DFT results

compound & space group & case & functional & result \\
\hline
PtSO4 & Im-3m, no. 229 & start: HSE06 & G₀W₀@HSE06 & least direct gap by G0W0 from HSE06 4.42 eV; excess of the least direct gap over the band gap by G0W0 from HSE06 0.04 eV \\
ScAl3C3 & Pnma, no. 62 & - & r²SCAN's harmonic phonons, and in part a learned potential's expansion of a structure that it relaxed and DFT didn't & zero-point shift of the gap, with r2SCAN's phonons -88 meV; shift of the gap at 300 K from the static crystal's, with r2SCAN's phonons -71 meV; change of the gap with temperature near 300 K, with r2SCAN's phonons 0.043 meV/K \\